DFT results

Crystal & Symmetry & Functional & Remark & Result \\
\hline
HfTaGe$_{2}$ & P4/mmm, no. 123 & r2SCAN & - & elastic stiffness constant C$_{13}$ 45.24 GPa; elastic stiffness constant C$_{33}$ 345.8 GPa; elastic stiffness constant C$_{44}$ 40.60 GPa; Hill-averaged Poisson ratio 0.290; polycrystalline P-wave velocity 4.599 km s⁻¹; polycrystalline shear wave velocity 2.502 km s⁻¹ \\
CuAgCl$_{2}$ & P-4m2, no. 115 & GFN1-xTB (tight binding) & doubtful: it relaxed to a cell whose proportions differ from the given one's by over 8% & elastic stiffness constant C$_{13}$ 48.35 GPa; elastic stiffness constant C$_{33}$ 59.26 GPa; elastic stiffness constant C$_{44}$ 10.21 GPa \\